Calculated properties

According to r²SCAN, the 119Sn Mössbauer parameters of ScV<sub>6</sub>Sn<sub>6</sub> (P6/mmm, #191) has a mean isomer shift δ with respect to CaSnO<sub>3</sub> or SnO<sub>2</sub> of 1.79 mm/s.

According to r²SCAN, the 119Sn Mössbauer parameters of Ca<sub>2</sub>IrPtSn<sub>4</sub> (Amm2, #38) has a mean isomer shift δ with respect to CaSnO<sub>3</sub> or SnO<sub>2</sub> of 1.87 mm/s.